* VCoRhGe (space group I-4m2): r2SCAN meta-GGA plasma frequency 2.95 eV, rms Fermi velocity 3.52 ×10⁵ m/s, resistivity times mean free path 21.7 ×10⁻¹⁶ Ω m², lowest plasma frequency 2.68 eV, highest plasma frequency 3.08 eV, resistivity times mean free path along best axis 20.0 ×10⁻¹⁶ Ω m²
* La$_{4}$SbSeS$_{2}$ (space group #10): r2SCAN+rVV10 plasma frequency 3.00 eV, rms Fermi velocity 4.74 ×10⁵ m/s, resistivity times mean free path 27.3 ×10⁻¹⁶ Ω m², lowest plasma frequency 2.76 eV, highest plasma frequency 3.26 eV, resistivity times mean free path along best axis 23.3 ×10⁻¹⁶ Ω m²
* La$_{5}$Ir$_{2}$Zn$_{5}$ (space group #12): r2SCAN meta-GGA plasma frequency 2.71 eV, rms Fermi velocity 2.82 ×10⁵ m/s, resistivity times mean free path 20.3 ×10⁻¹⁶ Ω m², lowest plasma frequency 2.48 eV, highest plasma frequency 3.06 eV, resistivity times mean free path along best axis 16.5 ×10⁻¹⁶ Ω m²
* SrLa$_{5}$In$_{4}$ (space group #123): r2SCAN meta-GGA plasma frequency 1.95 eV, rms Fermi velocity 3.41 ×10⁵ m/s, resistivity times mean free path 54.2 ×10⁻¹⁶ Ω m², lowest plasma frequency 0.93 eV, highest plasma frequency 2.30 eV, resistivity times mean free path along best axis 40.3 ×10⁻¹⁶ Ω m²
* Hf$_{2}$Fe$_{2}$Co$_{5}$ (space group #69): r2SCAN meta-GGA plasma frequency 3.14 eV, rms Fermi velocity 2.65 ×10⁵ m/s, resistivity times mean free path 16.6 ×10⁻¹⁶ Ω m², lowest plasma frequency 2.30 eV, highest plasma frequency 3.53 eV, resistivity times mean free path along best axis 14.5 ×10⁻¹⁶ Ω m²
* BaSn$_{6}$Bi$_{2}$ (space group #12): r2SCAN+rVV10 plasma frequency 3.36 eV, rms Fermi velocity 6.82 ×10⁵ m/s, resistivity times mean free path 32.1 ×10⁻¹⁶ Ω m², lowest plasma frequency 2.28 eV, highest plasma frequency 4.08 eV, resistivity times mean free path along best axis 23.1 ×10⁻¹⁶ Ω m²
* ordered W$_{0.25}$Mo$_{0.75}$ (space group #63): r2SCAN meta-GGA plasma frequency 7.75 eV, rms Fermi velocity 8.36 ×10⁵ m/s, resistivity times mean free path 7.16 ×10⁻¹⁶ Ω m², lowest plasma frequency 7.66 eV, highest plasma frequency 7.86 eV, resistivity times mean free path along best axis 6.95 ×10⁻¹⁶ Ω m²
* V$_{2}$Co$_{9}$Ni (space group #123): r2SCAN meta-GGA plasma frequency 3.49 eV, rms Fermi velocity 2.35 ×10⁵ m/s, resistivity times mean free path 11.4 ×10⁻¹⁶ Ω m², lowest plasma frequency 3.46 eV, highest plasma frequency 3.51 eV, resistivity times mean free path along best axis 11.4 ×10⁻¹⁶ Ω m²
* MgZr$_{2}$Rh$_{5}$B$_{2}$ (space group #127): r2SCAN meta-GGA plasma frequency 3.44 eV, rms Fermi velocity 4.47 ×10⁵ m/s, resistivity times mean free path 21.2 ×10⁻¹⁶ Ω m², lowest plasma frequency 0.96 eV, highest plasma frequency 5.79 eV, resistivity times mean free path along best axis 7.55 ×10⁻¹⁶ Ω m²
* La$_{6}$Co$_{2}$In (space group #71): r2SCAN meta-GGA plasma frequency 1.73 eV, rms Fermi velocity 1.70 ×10⁵ m/s, resistivity times mean free path 31.7 ×10⁻¹⁶ Ω m², lowest plasma frequency 1.63 eV, highest plasma frequency 1.86 eV, resistivity times mean free path along best axis 28.6 ×10⁻¹⁶ Ω m²
* Zr2NiAu3Al2 (space group P3m1): r2SCAN meta-GGA plasma frequency 2.98 eV, rms Fermi velocity 3.76 ×10⁵ m/s, resistivity times mean free path 23.0 ×10⁻¹⁶ Ω m², lowest plasma frequency 1.77 eV, highest plasma frequency 3.43 eV, resistivity times mean free path along best axis 18.3 ×10⁻¹⁶ Ω m²
* Nb5Mo4Mn (space group P4/mmm): r2SCAN meta-GGA plasma frequency 5.34 eV, rms Fermi velocity 5.29 ×10⁵ m/s, resistivity times mean free path 10.1 ×10⁻¹⁶ Ω m², lowest plasma frequency 3.14 eV, highest plasma frequency 6.15 eV, resistivity times mean free path along best axis 7.77 ×10⁻¹⁶ Ω m²
* MgIn$_{4}$Bi (space group #63): r2SCAN meta-GGA plasma frequency 5.60 eV, rms Fermi velocity 8.61 ×10⁵ m/s, resistivity times mean free path 14.7 ×10⁻¹⁶ Ω m², lowest plasma frequency 5.00 eV, highest plasma frequency 5.99 eV, resistivity times mean free path along best axis 13.2 ×10⁻¹⁶ Ω m²
* rock-salt ThP: r2SCAN meta-GGA plasma frequency 5.68 eV, rms Fermi velocity 6.97 ×10⁵ m/s, resistivity times mean free path 11.4 ×10⁻¹⁶ Ω m²
* ordered Ta$_{2}$W$_{0.5}$Mo$_{0.5}$ (space group #123): r2SCAN meta-GGA plasma frequency 6.60 eV, rms Fermi velocity 5.66 ×10⁵ m/s, resistivity times mean free path 7.00 ×10⁻¹⁶ Ω m², lowest plasma frequency 4.79 eV, highest plasma frequency 7.34 eV, resistivity times mean free path along best axis 5.66 ×10⁻¹⁶ Ω m²
* Sc$_{3}$CuC$_{4}$ (space group #71): r2SCAN meta-GGA plasma frequency 3.16 eV, rms Fermi velocity 3.84 ×10⁵ m/s, resistivity times mean free path 20.2 ×10⁻¹⁶ Ω m², lowest plasma frequency 2.33 eV, highest plasma frequency 3.81 eV, resistivity times mean free path along best axis 14.0 ×10⁻¹⁶ Ω m²
* Y$_{2}$Ru$_{3}$Pd (space group #166): r2SCAN meta-GGA plasma frequency 3.45 eV, rms Fermi velocity 4.20 ×10⁵ m/s, resistivity times mean free path 19.9 ×10⁻¹⁶ Ω m², lowest plasma frequency 1.26 eV, highest plasma frequency 4.13 eV, resistivity times mean free path along best axis 14.1 ×10⁻¹⁶ Ω m²
* V$_{3}$Ni$_{7}$ (space group #12): r2SCAN meta-GGA plasma frequency 2.30 eV, rms Fermi velocity 1.90 ×10⁵ m/s, resistivity times mean free path 20.4 ×10⁻¹⁶ Ω m², lowest plasma frequency 1.47 eV, highest plasma frequency 2.77 eV, resistivity times mean free path along best axis 15.7 ×10⁻¹⁶ Ω m²
* Pt$_{7}$Al$_{2}$Sn (space group #139): r2SCAN meta-GGA plasma frequency 3.79 eV, rms Fermi velocity 5.10 ×10⁵ m/s, resistivity times mean free path 19.7 ×10⁻¹⁶ Ω m², lowest plasma frequency 3.16 eV, highest plasma frequency 4.07 eV, resistivity times mean free path along best axis 17.6 ×10⁻¹⁶ Ω m²
* MnAuAsO (space group P4/nmm): r2SCAN meta-GGA plasma frequency 3.24 eV, rms Fermi velocity 4.22 ×10⁵ m/s, resistivity times mean free path 21.2 ×10⁻¹⁶ Ω m², lowest plasma frequency 0.35 eV, highest plasma frequency 3.96 eV, resistivity times mean free path along best axis 14.2 ×10⁻¹⁶ Ω m²
* La$_{2}$RuIn$_{8}$ (space group #123): r2SCAN meta-GGA plasma frequency 3.95 eV, rms Fermi velocity 6.28 ×10⁵ m/s, resistivity times mean free path 21.0 ×10⁻¹⁶ Ω m², lowest plasma frequency 3.02 eV, highest plasma frequency 4.33 eV, resistivity times mean free path along best axis 17.6 ×10⁻¹⁶ Ω m²
* MgRhPt$_{2}$ (space group #65): r2SCAN meta-GGA plasma frequency 7.05 eV, rms Fermi velocity 6.24 ×10⁵ m/s, resistivity times mean free path 6.44 ×10⁻¹⁶ Ω m², lowest plasma frequency 6.21 eV, highest plasma frequency 7.94 eV, resistivity times mean free path along best axis 5.21 ×10⁻¹⁶ Ω m²
* Y3Fe2Ge4 (space group C2/m): r2SCAN meta-GGA plasma frequency 1.60 eV, rms Fermi velocity 2.03 ×10⁵ m/s, resistivity times mean free path 43.1 ×10⁻¹⁶ Ω m², lowest plasma frequency 1.27 eV, highest plasma frequency 1.88 eV, resistivity times mean free path along best axis 32.6 ×10⁻¹⁶ Ω m²
* BaPdZn (space group #187): r2SCAN meta-GGA plasma frequency 3.95 eV, rms Fermi velocity 6.37 ×10⁵ m/s, resistivity times mean free path 21.2 ×10⁻¹⁶ Ω m², lowest plasma frequency 3.29 eV, highest plasma frequency 4.25 eV, resistivity times mean free path along best axis 19.0 ×10⁻¹⁶ Ω m²